Computed values

Task: estimate the r2SCAN result for orthorhombic Ti-Mo-Fe compound TiMoFe (Imma).
Answer: density of states within about 0.4 eV of the Fermi energy 1.027 states/eV per atom

Task: estimate the PET-OMat-S (machine-learned potential) result for tetragonal Mn-Fe-Pd-Ni compound Mn₂Fe₂PdNi₃ (P4/mmm).
Answer: B0 149 GPa

Task: estimate the PBEsol result for monoclinic Cr-Pt compound CrPt₄ (C2/m).
Answer: lattice constant a 8.657 Å, length of lattice vector b 3.863 Å and length of lattice vector c 6.120 Å

Task: estimate the WC result for the cubic Ti-Nb-Sn compound TiNb₂Sn(110) surface (F4̄3m) (4.6 Å film).
Answer: theoretical VBM–CBM gap 0.00 eV

Task: estimate the PBEsol+DMFT result for a (112̄0) slab of hexagonal WRuB₄ (tungsten ruthenium boride) (P6̄m2) (7.3 Å film).
Answer: largest persistent d-electron local moment in the paramagnet 0.120 μ_B, maximum instantaneous local moment of a d shell 1.538 μ_B and quasiparticle mass enhancement 1.055

Task: estimate the r2SCAN+rVV10 result for the (010) surface of Ca2HfPbO6 (P21/c) (5.8 Å film).
Answer: theoretical VBM–CBM gap 2.22 eV

Q: What does Stillinger-Weber (force field) give for trigonal Cd₂HgSSe₂ (P3m1)?
A: The B0 is 56 GPa.

Q: What does HSE06 give for a neutral vacant scandium site (Va_Sc) (next to 3 Pd, 4 Pt and 1 Rh) in rhombohedral Sc-Rh-Pt-Pd compound Sc₄RhPt₂Pd (R3̄m) (32-atom cell)?
A: The density of states within about 0.4 eV of the Fermi energy is 0.462 states/eV per atom.

Q: What does SOGGA give for a neutral vacant iridium site (Va_Ir) in orthorhombic Sr-Ir-In-Ga compound SrIrIn₂Ga₂ (Pmma) (24-atom cell, from the pure elements) (remark: doubtful: it includes the strain energy of another functional's geometry)?
A: The E_f is 1.87 eV.

Task: estimate the HSE06 result for a (010) slab of orthorhombic Na₂PtS₂ (sodium platinum sulfide) (Immm) (6.6 Å film).
Answer: theoretical minimum vertical band gap 2.960 eV

Task: estimate the r2SCAN result for a neutral native calcium interstitial (Caᵢ) in tetragonal Ca₂Ir₄ZnP₃ (calcium iridium zinc phosphide) (P4̄m2) (30-atom cell).
Answer: density of states within about 0.4 eV of the Fermi energy 0.332 states/eV per atom

Task: estimate the r2SCAN result for a silver substitutional on platinum (Ag_Pt) (next to 2 Fe, 7 Pd and 3 Pt) in monoclinic Fe-Pt-Pd compound Fe₂Pt₅Pd₅ (C2/m) (1 in 15).
Answer: lattice constant a 11.66 Å, length of lattice vector b 3.874 Å, length of lattice vector c 8.753 Å, doped-site bond distance d_avg, averaged over the 12 nearest neighbours 2.784 Å and atomic volume change ΔΩ/Ω0 0.320 %

Task: estimate the HSE06 result for UB2 (P6/mmm).
Answer: density of states within about 0.4 eV of the Fermi energy 0.561 states/eV per atom

Q: What does HSE06 give for a sheet of tetragonal Cu₂MoSe₄ (copper molybdenum selenide) (I4̄2m) (2 layers)?
A: The theoretical minimum vertical band gap is 2.069 eV.

Task: estimate the r2SCAN+rVV10 result for Ta substituting for W in W2OF8 (C2/m) (1 in 6).
Answer: lattice constant a 5.832 Å, length of lattice vector b 8.718 Å, length of lattice vector c 6.538 Å, doped-site bond distance d_avg, averaged over the 6 nearest neighbours 1.944 Å and atomic volume change ΔΩ/Ω0 -0.178 %

Q: What does PET-OMat-S (machine-learned potential) give for Pb substituting for Mo (site 1 of 4) in TaMo3 (P4/mmm) (1 in 24)?
A: The ΔE_sub is 2.74 eV.

Q: What does MACE-MPA-0 (machine-learned potential) give for tetragonal Au-Cu compound Au₅Cu₃ (P4/mmm)?
A: The minimum optical phonon frequency ω_min at the Γ point (imaginary modes negative) is 32.61 cm^-1.

Task: estimate the PBEsol result for the (100) surface of TiPdNiAu (I-4m2) (11.5 Å film).
Answer: surface energy 2.22 J/m²

Q: What does r2SCAN give for neutral lead on the selenium site (Pb_Se) (site 2 of 4) in monoclinic Pb₆SnSe₇ (lead tin selenide) (C2/m) (42-atom cell, from the pure elements)?
A: The E_f is 3.06 eV.

Task: estimate the MACE-MPA-0 (machine-learned potential) result for orthorhombic Co₄Cu₆NiPdRu₂ (Amm2).
Answer: isotropic shear modulus μ (Hill approximation) 73.61 GPa, Young's modulus (Voigt–Reuss–Hill average) 191.1 GPa, maximum phonon frequency at Γ (simulation cell) 225.9 cm^-1, Co₂RuNiCu₃–Co₂RuPdCu₃ mixing energy (I4mm endmembers as reference) 1.144 meV/atom, Poisson's ratio (Hill) 0.298 and aggregate compressional wave velocity VP 5.176 km/s

Task: estimate the r2SCAN+SOC result for Sn substituting for In in Au3Ag7In2 (P2/m) (1 in 4) (remark: doubtful: it includes the strain energy of another functional's geometry).
Answer: ΔE_sub 0.25 eV

Q: What does r2SCAN give for a neutral vacant nickel site (Va_Ni) in hexagonal LaNiGe (lanthanum nickel germanide) (P6₃/mmc) (24-atom cell)?
A: The mean outward relaxation of the nearest neighbours around the defect is 0.120 Å and the max. displacement of host atoms is 0.120 Å.

Task: estimate the PBEsol result for a copper substitutional on nickel (Cu_Ni) in B2 MnNi (1 in 16).
Answer: lattice constant a 2.871 Å, doped-site bond distance d_avg, averaged over the 8 nearest neighbours 2.496 Å and atomic volume change ΔΩ/Ω0 0.223 %

Task: estimate the SevenNet-0 (machine-learned potential) result for tetragonal Zr-Ni compound Zr₅Ni₃ (P4̄m2).
Answer: formation energy -0.09 eV atom⁻¹